When NH₃ adsorbed on Rh(100) (lateral cell area: 1.16 nm²) is calculated with rev-vdW-DF2, the mean adsorption energy per adsorbate (negative if bound) (0.9 per nm²) is -1.17 eV, the mean adsorption energy per adsorbate (negative if bound) (3.4 per nm²) is -0.99 eV, the mean adsorption energy per adsorbate (negative if bound) (5.2 per nm²) is -0.82 eV and the mean adsorption energy per adsorbate (negative if bound) (6.9 per nm²) is -0.69 eV.
We ran hybrid DFT (HSE06) on a lithium-for-gallium substitution adjacent to interstitial hydrogen (Li_Ga–Hᵢ) in wurtzite GaN (#186) (energetically preferred configuration in each charge state) (remark: not checked against measurements) and found that its transition level above the valence band top at a hydrostatic volume change of -1.5% (0/-1) is 0.565 eV, its transition level above the valence band top at a hydrostatic volume change of +1.5% (0/-1) is 0.606 eV, its transition level above the valence band top at -2% biaxial strain in the (001) plane (0/-1) is 0.501 eV, its transition level above the valence band top at +2% biaxial strain in the (001) plane (0/-1) is 0.547 eV, its transition level above the valence band top at -1% strain under uniaxial stress along [100] in the most favourable orientation (0/-1) is 0.547 eV and its transition level above the valence band top at +1% strain under uniaxial stress along [100] in the most favourable orientation (0/-1) is 0.587 eV.
When a germanium-for-lanthanum substitution (Ge_La) in A-La₂O₃ (μ_tot(q = 0) = 1 μB, μ_tot(q = -1) = 0 μB, q = 0 in a metastable atomic configuration) is calculated with HISS (remark: one charge is never the lowest (negative U); the host also self-traps holes; such barriers missed their lab check, and real ones can be far lower), the classical capture barrier from the configuration-coordinate curves (hole capture at charge -1) is 0.60 eV and the Marcus capture barrier (hole capture at charge -1) is 0.43 eV.
We ran rev-vdW-DF2 on SiH₄(ads) on (Co,Si)-terminated CoSi(100) with CH₂CHCH₂(ads) already present at 3.4 nm⁻² (lateral cell area: 1.17 nm²) (remark: the layer rearranges into a higher form than its reference, and a lower one may exist; it may split as it lands) and found that its shortest bond from adsorbate Si to surface Co is 2.30 Å, its shortest bond from adsorbate Si to surface Si is 2.66 Å, its shortest bond from adsorbate H to surface Co is 1.50 Å and its longest Si-H bond length within the adsorbate is 1.84 Å.
We ran HSE06 on r²SCAN geometries on an ordered alloy formed by replacing 1 out of every 8 Ga atoms with Al in GaAs (#216) (cell formula Ga₇AlAs₈, SG F-43m, charge 0, shear plane (111), shear direction [11-2], other σij = 0) (remark: not checked against measurements; another distortion may set in much earlier; earlier instabilities weren't tested) and found that its ideal shear strength (estimated at r2SCAN's peak strain) is 6.20 GPa.
When the etch step (*O)3SiF + HCl(g) → (*O)2SiClF + *OH (HCl breaking the Si-O back bond) on α-cristobalite SiO₂(101) with a surface NH₂ density of 4.9 nm⁻² (1.63 nm² slab model) is calculated with rev-vdW-DF2//r²SCAN+rVV10 (remark: r2SCAN+rVV10 missed its lab check on barriers; a proton is already shared or passed in the adsorbed state; the surface is metastable, as it has a lower form), the activation barrier (from the adsorbed state) is 1.63 eV.
When the band of the Ge-Si stretch of SiH2 bonded to C and Ge (one mode per cell) at the reacting site after the step SiH3CH3(g) → SiH2CH3* + H* (at two bonded surface atoms (bare Ge and bare Ge)) on H/Si(110) (H-capped everywhere but the reacting site) (A_cell = 1.3 nm²) is calculated with rev-vdW-DF2 (remark: not checked against measurements; the product may have lower forms; less sure, as it couples to atoms that were held), the infrared intensity (per cell, field normal to the surface) is 0.0 km/mol.
When a tantalum-for-silicon substitution (Ta_Si) in beta-Si₃N₄ (charge -1, atom: Ta with 5 N at 1.95 to 2.67 Å, part of the defect) is calculated with r²SCAN ΔSCF (remark: such values missed their lab check, which had only other elements; the ground state's spin is unsure; the frozen core may make Ta's shifts 10 to 20% too large), the core-level Ta 4f binding-energy shift (relative to Ta on Si's site at charge +1) is -3.07 eV, the initial-state part of the Ta 4f shift (relative to Ta on Si's site at charge +1) is -2.85 eV and the final-state (screening) part of the Ta 4f shift (relative to Ta on Si's site at charge +1) is -0.22 eV.
When Al(CH3CH(CH2)CH3)3 adsorbed on Al/Ni-terminated NiAl(110) precovered with 1.8 PF3 per nm² (lateral cell area: 1.64 nm²) is calculated with optB88-vdW//rev-vdW-DF2 (remark: the same calculation in rev-vdW-DF2 missed its lab check on clean surfaces; an adsorbed state may be short-lived), the adsorption energy (negative if bound) is -1.71 eV.
When Sn/Ru(0001) (single adatom, B step, triangular microfacet) is calculated with transition-state theory on r²SCAN+rVV10 with PBEsol's prefactor (remark: this method missed its lab check on barriers; the program warned about an electronic state; the slab's magnetism may be an artefact; only a scale, as the barrier is under 3 kT), the rate per path of hopping on the terrace (400 °C) is 1.3e+11 s⁻¹.
When nitrogen on the oxygen site near the interface of SiO₂ on polar-face Al₀.₂₅Ga₀.₇₅N (2.5 Å into the amorphous SiO2 from interface 2, the N face, (000-1), of Al0.25Ga0.75N against SiO2, at a site bonded to 2 Si, Fermi level at the VBM of Al0.25Ga0.75N, against N2 molecules and O2 molecules) is calculated with HISS (remark: one site in one model; includes a wider rearrangement of the stack; not converged with the cell's size; not checked against measurements), the formation energy (charge +2) is 2.14 eV.
When a carbon-for-oxygen substitution adjacent to a tungsten-for-hafnium substitution (C_O–W_Hf) in monoclinic HfO₂ (charge -2, spin 1, on the O site with 4 Hf at a mean 2.20 Å, about C1 symmetry, nucleus: C with 1 W at 2.04 Å and 3 Hf at 2.10 to 2.17 Å, part of the defect, 2.04 Å from the atom with the most spin) is calculated with PBEsol on HSE06 geometries, the isotropic ¹³C hyperfine coupling a is -8.59 MHz, the axial ¹³C hyperfine coupling b (A∥ = a + 2b) is -1.76 MHz and the net spin on the atom (in its Voronoi cell) is 0.111 electrons.
We ran r²SCAN on HSE06 geometries on P on Si's site in ZrSiO4 (I41/amd) (charge -2, spin 1/2, about C1 symmetry, nucleus: O with 1 Si at 1.67 Å and 2 Zr at 2.12 to 2.14 Å, 2.72 Å from the atom with the most spin) (remark: this charge is never the stable one) and found that its quadrupole coupling eQVzz/h of ¹⁷O is -2.23 MHz and its net spin on the atom (in its Voronoi cell) is 0.011 electrons.
When the reaction H2O* + O* → 2 OH* on Al/Co-terminated CoAl(110) precovered with 6.6 AlCl per nm² (lateral cell area: 0.91 nm²) is calculated with RPBE//rev-vdW-DF2, the reverse activation barrier from the separately adsorbed products is 0.47 eV and the energy of the transition state less that on the clean surface, both relative to the gas is 0.69 eV.
When vacancy-assisted potassium migration in AlSc (#221) (replacing aluminum, with an aluminum-site vacancy as its partner) is calculated with RPBE on r²SCAN geometries (remark: not checked against measurements; a lower resting form in this method isn't counted; the whole cell distorts, so it may depend on the cell's size; activation energies built on it missed their lab check), the migration barrier (in all three dimensions) is 2.47 eV and the top of the highest hop in which the guest moves (above the lowest guest-vacancy pair) is 2.47 eV.
We ran ωB97M-V//ωB97X-D3(BJ) on the gas-phase dissociative electron attachment e⁻ + ZrCl3(hmds) → ZrCl3 + hmds⁻ (hmds: bis(trimethylsilyl)amido) (remark: not checked against measurements) and found that its thermochemical threshold energy at 0 K is 2.03 eV.
When water-induced Si–N bond scission in aqueous SiF₃-N(CH₃)₂ (a molecular model of SiCN) (+3 explicit H2O, pure H2O, associative) is calculated with r²SCAN-D4/SMD//B3LYP-D4 (remark: this method missed its lab check; the change with temperature is unreliable; ωB97M-V's Si-N barriers are far below those from measured etch rates), the log10 of the Eyring rate per bond in s⁻¹ (80 °C, in pure water) is 6.1 and the log10 of the Eyring rate per bond in s⁻¹ (160 °C, in pure water) is 6.0.
When the reaction SiHCl3* → SiHCl2* + Cl* on Si-terminated NbSi2(10-12) precovered with 5.2 I per nm² (1.53 nm² cell) is calculated with rev-vdW-DF2, the Si-Cl distance in the transition state (breaking bond) is 2.35 Å, the magnitude of the transition state's imaginary frequency (rigid slab) is 100 cm-1, the net Bader charge on the adsorbate in the transition state is -0.44 e and the zero-point correction to the forward barrier is -0.03 eV.
We ran harmonic transition-state theory on r²SCAN+rVV10//rev-vdW-DF2 on the reaction Ir(CH2CHCHCH2)(Cp)* → Ir(CH2CHCHCH2)* + (Cp)* on Ir(111) precovered with 5.6 CO per nm² (lateral cell area: 1.61 nm²) (remark: the same calculation in rev-vdW-DF2 missed its lab check on clean surfaces' barriers; any barrier to entering the layer is left out; the saddle is mainly another motion than the bond's breaking; may be too fast, as any rise to the separated fragments isn't counted) and found that its log10 of the reaction probability per collision from the gas (300 °C, if the layer doesn't block it) is -1.4.
We ran DFT (r2SCAN) on Si:Mg (Fd-3m, [Mg] = 3.9×10²⁰ cm⁻³, 0.781% of Si sites) (regularly spaced neutral dopants, constrained to the pristine r2SCAN cell, no SO coupling) (remark: not checked against measurements; its carriers are neither clearly free nor bound; the valence band edge is ill-defined) and found that its shift on doping of the lowest level into which the valence band edge splits (minority spin) is -0.168 eV, its spectral weight of the lowest level into which the valence band edge splits (minority spin) is 64 %, its shift on doping of the second-lowest level into which the valence band edge splits (minority spin) is 0.457 eV and its spectral weight of the second-lowest level into which the valence band edge splits (minority spin) is 34 %.
We ran binary-encounter-Bethe (BEB) theory on G0W0 levels//ωB97X-D3(BJ) on gaseous iPr (name: isopropyl radical) (remark: not checked against measurements) and found that its electron energy at the peak of the ionization cross section is 72 eV.
When an O atom (bonded to 3 Al at 1.75 to 1.80 Å; 2.4 Å from the defect's centre; 3.4 Å into the amorphous Al2O3 from the electrode's outer plane) at F on O's site (1.8 Å into the amorphous Al2O3 from the electrode's outer plane) in a stack of metal-insulator-metal stack (amorphous Al₂O₃, W(110) electrodes, O excess of 6.2 atoms/nm²) is calculated with LAK ΔSCF on r²SCAN geometries (remark: atoms' shifts narrowly missed their lab check; one small model of the interface; the stack has a lower, rebuilt form; includes a wider rearrangement of the stack; atoms move off their sites; the shift's zero is unsure by a few tenths of an eV), the core-level O 1s binding-energy shift (relative to the mean line 3 to 5.5 Å from the metal in the amorphous Al2O3 without the defect) is -0.51 eV.
When an iron-for-tantalum substitution (Fe_Ta) in LiNbO3-type TaLiO₃ is calculated with r²SCAN with HSE06 band edges (remark: this method missed its lab check on levels), the zero phonon line (electron capture at charge 0) is 3.29 eV, the relaxation energy (electron capture at charge 0) is 1.18 eV, the mean phonon energy (electron capture at charge 0) is 80 meV, the lower bound on the Huang Rhys factor (electron capture at charge 0) is 14.7, the classical barrier to nonradiative capture (electron capture at charge 0) is 0.94 eV and the emission width at 300 K (electron capture at charge 0) is 0.76 eV.
We ran r²SCAN+rVV10 on SiMe3Cl adsorbed on hydroxylated α-Al2O3(0001), with 5.1 terminal OH and 5.1 bridging OH per nm² (coverage 0.73 per nm², reacted: split into SiC3H9 (on O) and Cl (on Al), 1 Si-Cl bond opened) (remark: not checked against measurements; other products may be lower) and found that its reactive adsorption energy from the gas (negative if exothermic) is -1.57 eV.
We ran r²SCAN on HSE06 geometries on a scandium-for-aluminum substitution adjacent to an aluminum vacancy (Sc_Al–V_Al) in wurtzite AlN (charge 0, spin 3/2, about Cs symmetry, nucleus: Al with 4 N at 1.87 to 1.89 Å, 1.87 Å from the atom with the most spin, mean of 2 alike, the lower in isotropic coupling's size of 2 such) and found that its quadrupole coupling eQVzz/h of ²⁷Al is -2.56 MHz and its net spin on the atom (in its Voronoi cell) is -0.002 electrons.
We ran DFT (r2SCAN) on the V_N–Cl complex in Ti₂N (#136) (Cl adjacent to 6 Ti) and found that its Bader charge of Cl is -1.55 e and its Bader volume of Cl is 17.1 Å³.
When a gallium-for-hafnium substitution adjacent to an oxygen vacancy (Ga_Hf–V_O) in ordered Hf₀.₅Zr₀.₅O₂ (#7) (polar orthorhombic phase, Hf and Zr in alternate (001) planes, charge +2, spin 1/2, on the O site with 2 Hf and 1 Zr at a mean 2.11 Å, about C1 symmetry, nucleus: O with 1 Hf at 2.07 Å, 2 Zr at 2.07 to 2.19 Å and 1 Ga at 2.37 Å, 2.71 Å from the atom with the most spin) is calculated with PBEsol on HSE06 geometries, the isotropic ¹⁷O hyperfine coupling a is -4.85 MHz, the axial ¹⁷O hyperfine coupling b (A∥ = a + 2b) is -7.48 MHz, the quadrupole coupling eQVzz/h of ¹⁷O is -1.74 MHz and the net spin on the atom (in its Voronoi cell) is 0.046 electrons.
We ran r²SCAN ΔSCF on r²SCAN+rVV10 geometries on a Zr atom (in C8H26N4Zr; bonded to 4 N, and to 2 O of the surface) of reacted Zr(NMe2)4 (turned into C8H26N4Zr (with H2 from the slab, on O)) on hydroxyl-covered anatase TiO₂(001) with a terminal OH density of 4.7 × 10¹⁴ cm⁻² (adsorbed at an areal density of 0.78/nm²) (remark: not checked against measurements; the real surface's full reconstruction is left out; other products may be lower; less sure for a transition metal in a compound) and found that its core-level Zr 3d5/2 binding-energy shift (relative to Zr bonded to 4 N in gaseous Zr(NMe2)4) is 1.36 eV, its initial-state part of the Zr 3d5/2 shift (relative to Zr bonded to 4 N in gaseous Zr(NMe2)4) is 2.25 eV and its final-state (screening) part of the Zr 3d5/2 shift (relative to Zr bonded to 4 N in gaseous Zr(NMe2)4) is -0.89 eV.
When a W atom (bonded to 5 Cl, and to 2 Si and 2 Ni of the surface) of intact adsorbed WCl5 on bare NiSi(010), in the setting Pnma, whose b is the shortest axis (coverage 0.89 per nm²) is calculated with RPBE ΔSCF on r²SCAN+rVV10 geometries (remark: not checked against measurements; the thin slab distorts; the surface is metastable, as it has a lower form; at best metastable, as a reacted form is lower; about the mean of a spin-split line; less sure for a transition metal in a compound), the core-level W 4f7/2 binding-energy shift (relative to W bonded to 6 F in gaseous WF6, after adding the adsorbate-free surface's work function) is -8.66 eV.
When Al on Ge's site next to Ga on Ge's site in rutile GeO2 (P42/mnm) (in its lowest form at each charge) is calculated with hybrid DFT (HSE06) (remark: the pair may not be bound; not checked against measurements), the relaxation volume (charge -2, Fermi level at the valence band top) is 3.9 Å³, the relaxation volume (charge -2, Fermi level at the conduction band bottom) is -13.0 Å³, the slope of the formation energy with tensile biaxial strain in the (001) plane (charge -2, Fermi level at the valence band top) is -79 meV/% and the slope of the formation energy with tensile strain under uniaxial stress along [100] (charge -2, Fermi level at the valence band top) is -22 meV/%.
When water-induced Ge–Si bond scission in aqueous Ge(OH)F₂-SiH₃ (a molecular model of SiGe) (+3 explicit H2O, pure H2O, associative) is calculated with ωB97M-V/SMD//B3LYP-D4 (remark: this method missed its lab check; the change with temperature is unreliable; ωB97M-V's barriers for Ge and SiGe are far above those from measured etch rates), the Gibbs energy barrier at 80 °C (largest rise from the reactants or any minimum reached first) is 204.0 kJ/mol, the log10 of the Eyring rate per bond in s⁻¹ (80 °C, in pure water) is -17.3, the Gibbs energy barrier at 160 °C (largest rise from the reactants or any minimum reached first) is 217.7 kJ/mol and the log10 of the Eyring rate per bond in s⁻¹ (160 °C, in pure water) is -13.3.
We ran r²SCAN+rVV10 on the reaction Si-C + HCl → Si-Cl + H-C of one molecule with one Si-C bond in hydrogenated amorphous silicon carbide (SiC:H) with 42% H (modelled as Si40C44H60) (at one 1.89 Å bond picked for a low product, with the attacked Si bonded to 4 C, and the leaving C to 1 H and 3 Si at angles of 84°, 113° and 116° to the bond, in the product) (remark: the glass is a bond-switching model) and found that its Bader charge of the attacked Si is 2.78 e, its Bader charge of the leaving C is -1.39 e, its Bader charge of the molecule's Cl is -0.77 e and its Bader charge of the transferred H is 0.04 e.